{"formula": "wurtzite BeO", "sg": "P63mc", "case": "Se on O's site", "xc": "DFT-r2SCAN", "unpaired electron count at charge -2": 0.0, "Se local moment for q = +3 (PAW sphere) [μ_B]": 0.46, "Se local moment for q = +1 (PAW sphere) [μ_B]": 0.46}
{"formula": "GaAlSb2", "sg": "P-4m2", "case": "Re on Al's site, an ordered alloy", "xc": "r2SCAN+rVV10", "remark": "the spin is unsure", "unpaired electron count at charge +1": 1, "unpaired electron count at charge 0": 0.0, "Re local moment for q = +1 (PAW sphere) [μ_B]": 0.84}
{"formula": "cubic boron arsenide", "sg": "F-43m", "case": "I substituting for As", "xc": "DFT-r2SCAN", "remark": "the spin is unsure", "unpaired electron count at charge +2": 0.0, "unpaired electron count at charge +1": 1, "I local moment for q = +1 (PAW sphere) [μ_B]": 0.06}
{"formula": "InAl3P4", "sg": "P-43m", "case": "Zn on Al's site, an ordered alloy", "xc": "DFT-r2SCAN", "remark": "the spin is unsure", "unpaired electron count at charge +1": 2, "unpaired electron count at charge 0": 1, "unpaired electron count at charge -1": 0.0, "Zn local moment for q = +1 (PAW sphere) [μ_B]": 0.07, "Zn local moment for q = 0 (PAW sphere) [μ_B]": 0.04}
{"formula": "cubic Al4Sb3As", "sg": "P-43m", "case": "Ti at an interstitial site, atomically ordered alloy", "xc": "r2SCAN+rVV10", "remark": "the spin is unsure; a lower state may be missing", "unpaired electron count at charge +2": 2, "unpaired electron count at charge +1": 3, "Ti local moment for q = +2 (PAW sphere) [μ_B]": 1.45, "Ti local moment for q = +1 (PAW sphere) [μ_B]": 1.82}
{"formula": "ScAl7N8", "sg": "Cm", "case": "interstitial Li, an ordered alloy", "xc": "DFT-r2SCAN", "remark": "a lower state may be missing", "unpaired electron count at charge +1": 0.0, "unpaired electron count at charge 0": 1}
{"formula": "cubic Zn4SeS3", "sg": "P-43m", "case": "K substituting for Zn, atomically ordered alloy", "xc": "DFT-r2SCAN", "unpaired electron count at charge 0": 1, "unpaired electron count at charge -1": 0.0}
{"formula": "orthorhombic silicon carbodiimide nitride", "sg": "Aea2", "case": "Co substituting for Si", "xc": "DFT-r2SCAN", "unpaired electron count at charge 0": 5, "unpaired electron count at charge -1": 4, "unpaired electron count at charge -2": 3, "Co local moment for q = 0 (PAW sphere) [μ_B]": 2.98, "Co local moment for q = -1 (PAW sphere) [μ_B]": 2.85, "Co local moment for q = -2 (PAW sphere) [μ_B]": 2.52}
{"formula": "cubic Al8SbAs7", "sg": "F-43m", "case": "P at an interstitial site, atomically ordered alloy", "xc": "DFT-r2SCAN", "remark": "a lower state may be missing", "unpaired electron count at charge +1": 0.0, "unpaired electron count at charge 0": 1, "unpaired electron count at charge -1": 0.0}